Simulation summary

1. Ni₃Co₂Cu in #164: PET-OMat-S (machine-learned potential) mean atomic volume 11.1 Å^3/atom
2. W₂Cu in #69: LDA frequency of the lowest Γ-point optical mode (negative values denote imaginary frequencies) 81.38 cm⁻¹
3. n = 3 Ruddlesden–Popper Sr₄Ti₃O₁₀, under biaxial strain of +0.8% in the (110) plane: HSE06 calculated direct band gap 3.631 eV
4. Na₂NiO₂ in #164: r2SCAN (remark: without LO-TO splitting) highest-frequency Γ mode without LO–TO splitting 450 cm⁻¹
5. CaF2-type PtAl₂, -1.2% [001] uniaxial strain: PET-OMAD-S (machine-learned potential) E_strain 0.800 meV atom⁻¹, uniaxial stress (+ tensile, − compressive) -1.239 GPa
6. YCO₃F in #189: SevenNet-0 (machine-learned potential) highest Gamma-point phonon wavenumber of the calculated cell 1462 cm⁻¹
7. VTaCSe₂ in #156, under biaxial strain of -0.75% in the (112̄0) plane: r2SCAN+D3(BJ) density of electronic states g(E) within roughly 0.2 eV on either side of the Fermi level 0.216 states/eV per atom, E_strain 1.081 meV atom⁻¹, direction-averaged in-plane stress σip (positive for tension) -1.449 GPa
8. ZnN₆ in #14, -1.5% [010] uniaxial strain: r2SCAN+D3(BJ)-ATM mean atomic volume 13.5 Å^3/atom
9. Ti₆Nb₂VZn₃ in #65, under biaxial strain of +2.4% in the (001) plane, other dimensions fixed: PET-OMat-S (machine-learned potential) E_strain 13.36 meV atom⁻¹, direction-averaged in-plane stress σip (positive for tension) 5.154 GPa
10. K₄H₂ClBr in #10, under biaxial strain of +3% in the (001) plane, other dimensions fixed: PBEsol frequency of the lowest Γ-point optical mode (negative values denote imaginary frequencies) 52.27 cm⁻¹
11. Na₂LiGaF₆ in #225: PBEsol mean atomic volume 11.4 Å^3/atom
12. MnAg₂AuS₄ in #121, under biaxial strain of -0.5% in the (001) plane: LDA+SOC calculated E_gap 0.00 eV